Computed values

| Crystal | Space group | Case | Functional | Result | observed |
|---|---|---|---|---|---|
| SiC | P3m1 | uniaxial strain ∥ [1-100]: +2% | HSE06 hybrid DFT | computed electronic band gap 1.50 eV | unstrained SiC (α, P63mc): band gap = 3.03 eV (0 K) |
| wurtzite InN | - | (0001) in-plane biaxial strain of -1.6% | HSE06+D3(BJ) | computed electronic band gap 0.72 eV | unstrained InN (wurtzite, P63mc): band gap = 0.69 eV (298 K) |
| GeSiC2 | R3m | (0001) in-plane biaxial strain of +0.8% | DFT (PBE) | hole conductivity effective mass (directional harmonic mean) 0.374 m0; E_strained − E_unstrained 2.116 meV/atom; mean in-plane stress σ_∥ (positive = tensile) 3.597 GPa | - |
| ω-Ti | - | - | DFT (PBEsol) | unit-cell edge length a 4.514 angstrom; lattice parameter c 2.800 angstrom; mass density 4.826 g/cc; mean nearest-neighbour (NN) spacing 2.671 angstrom; min. Ti–1NN distance 2.606 angstrom; maximum distance from Ti to its first-shell neighbors 2.959 angstrom | a = 4.625, c = 2.813 Å (ω, hexagonal, 298 K); Ti (hcp, P63/mmc): density = 4.507 g/cm³ (293 K) |